Calculated properties

When La on Hf's site in HfZrO4 [P21] (an ordered alloy) is calculated with HSE, the closest lanthanum–oxygen distance, charge state +1 is 2.29 Å, the off-center displacement of La (charge state +1) is 0.23 Å, the closest lanthanum–oxygen distance, charge state -1 is 2.22 Å and the off-center displacement of La (charge state -1) is 0.14 Å.
When La replacing W in monoclinic WO₃ [P2₁/c] is calculated with r²SCAN (remark: this charge state isn't settled), the closest lanthanum–oxygen distance, charge state -3 is 2.22 Å and the off-center displacement of La (charge state -3) is 0.15 Å.
When La replacing Ti in rhombohedral Pb₂ZrTiO₆ [R3m] is calculated with DD-RSH-CAM (remark: this charge state isn't settled), the closest lanthanum–oxygen distance, charge state +3 is 2.21 Å, the off-center displacement of La (charge state +3) is 0.17 Å, the closest lanthanum–oxygen distance, charge state -1 is 2.23 Å and the off-center displacement of La (charge state -1) is 0.08 Å.
When La replacing Ga in β-Ga₂O₃ [C2/m] (Wyckoff letter i, multiplicity 4, bonded to 6 O, mean bond length 2.00 Å) is calculated with r²SCAN (remark: this charge state isn't settled), the closest lanthanum–oxygen distance, charge state +1 is 2.24 Å and the off-center displacement of La (charge state +1) is 0.41 Å.